Q: What does transition-state theory on rev-vdW-DF2//r2SCAN+rVV10 give for the reaction HfCpCl3 → Hf(C5H5)Cl2* + Cl* (HfCpCl3 = trichloro(cyclopentadienyl)hafnium) at a full inhibitor layer of aniline (bound by aniline → C6H6N* + ½ H2; 1.9 per nm²) on bare ruthenium(0001) (1.57 nm² cell, gas at 10 Pa) (remark: not checked against measurements; an unconfirmed saddle; the inhibitors move aside, over an unknown barrier; the product can fall back, so it assumes a further step that takes 1 s; with estimated vibrations)?
A: The log₁₀ of the net reaction rate per surface site (s⁻¹) at 150 °C, side reactions ignored is -13.6, the log₁₀ of the net reaction rate per surface site (s⁻¹) at 250 °C, side reactions ignored is -10.9 and the log₁₀ of the net reaction rate per surface site (s⁻¹) at 350 °C, side reactions ignored is -9.0.

Q: What does transition-state theory on optB88-vdW//r2SCAN+rVV10 give for the reaction HfI4 → HfI3* + I* at a full inhibitor layer of acetylacetone (enol) (bound by Hacac → C5H7O2* + ½ H2; 2.7 per nm²) on bare copper(111) (1.48 nm² cell, gas at 10 Pa) (remark: not checked against measurements; from a constrained structure, not a true saddle; the inhibitors move aside, over an unknown barrier; the rate leaves out the wait in a deeper state, so may be far too fast; the top may be a constrained point on the way into the layer; with estimated vibrations)?
A: The log₁₀ of the net reaction rate per surface site (s⁻¹) at 150 °C, side reactions ignored is 0.5, the log₁₀ of the net reaction rate per surface site (s⁻¹) at 250 °C, side reactions ignored is 0.0 and the log₁₀ of the net reaction rate per surface site (s⁻¹) at 350 °C, side reactions ignored is -0.3.

Q: What does transition-state theory on ωB97M-V//r2SCAN+rVV10 give for the reaction O-H* + Ru(tmm)(CO)3 → O-Ru(CO)3(tmm·H)* (Ru(tmm)(CO)3 = tricarbonyl(trimethylenemethane)ruthenium) at a full inhibitor layer of aniline (bound by aniline → C6H6N* + H*; 1.4 per nm²), less one molecule per cell, on dried amorphous SiO2, with strained, exposed Si and 1.4 free OH per nm² (1.45 nm² cell, gas at 10 Pa) (remark: not checked against measurements; one patch of a glass that a learned potential made; the product can fall back, so it assumes a further step that takes 1 s; the slab has a lower form; with estimated vibrations)?
A: The log₁₀ of the net reaction rate per surface site (s⁻¹) at 150 °C, side reactions ignored is -8.4, the log₁₀ of the net reaction rate per surface site (s⁻¹) at 250 °C, side reactions ignored is -7.0 and the log₁₀ of the net reaction rate per surface site (s⁻¹) at 350 °C, side reactions ignored is -6.6.

Task: estimate the transition-state theory on ωB97M-V//r2SCAN+rVV10 result for the reaction O-H* + Hf(MeCp)2Me(OMe) → O-Hf(MeCp)2(OMe)* + CH4 (Hf(MeCp)2Me(OMe) = methoxo(methyl)bis(methylcyclopentadienyl)hafnium) on amorphous Ta2O5 with 4.7 OH per nm² (1.27 nm² cell, gas at 10 Pa) (remark: r2SCAN+rVV10 missed its lab check on sticking probabilities; one patch of a glass that a learned potential made; the adsorbed molecule has a nearly broken bond; the slab has a lower form).
Answer: log₁₀ of the net reaction rate per surface site (s⁻¹) at 150 °C, side reactions ignored 4.1, log₁₀ of the net reaction rate per surface site (s⁻¹) at 250 °C, side reactions ignored 4.1, log₁₀ of the net reaction rate per surface site (s⁻¹) at 350 °C, side reactions ignored 4.0 and log₁₀ of the net reaction rate per surface site (s⁻¹) at 450 °C, side reactions ignored 3.8